Simulation summary

Q: What does HSE06 give for Ta3NbW2Ag2 (Pmm2) (remark: doubtful: it includes the strain energy of another functional's geometry)?
A: The formation energy is 0.21 eV/atom.

Task: estimate the LDA result for triclinic AlLuBr2Cl4 (P1, no. 1).
Answer: electron effective mass 0.76 m_e

Q: What does r2SCAN+rVV10 give for tetragonal Co2RuScC (P4/mmm, no. 123)?
A: The volume is 11.7 Å³/atom.

Task: estimate the PBEsol result for tetragonal ZrHf2Mg2 (I4/mmm, no. 139).
Answer: formation energy 0.03 eV/atom

Task: estimate the HSE06 result for tetragonal PbCs2Cl4Br2 (I4/mmm, no. 139) (with the lattice vectors of Cs2GeCl4Br2).
Answer: lowest optical phonon at the zone centre (negative if imaginary) 31.17 cm⁻¹

Task: estimate the r2SCAN+SOC result for hexagonal VTaCN (P63mc, no. 186).
Answer: volume 10.1 Å³/atom

Q: What does MACE-MPA-0 (machine-learned potential) give for trigonal FeV2 (P-3m1, no. 164) (at p = 5 GPa)?
A: The lowest optical phonon at the zone centre (negative if imaginary) is 196.6 cm⁻¹.

Q: What does PBEsol+D3 give for NaCdAs (F-43m)?
A: The calculated band gap is 0.00 eV.